[PBE] Ge2SeTe, ultrathin sheet: energy of mixing from GeSe and GeTe as such sheets = 6.869 meV/atom
[PW91] Ge4SeTe3, ultrathin sheet (remark: doubtful: it includes the strain energy of another functional's geometry): energy of mixing from GeSe and GeTe as such sheets = 7.515 meV/atom
[PBE] Ge4Se3Te, ultrathin sheet: energy of mixing from GeSe and GeTe as such sheets = 9.362 meV/atom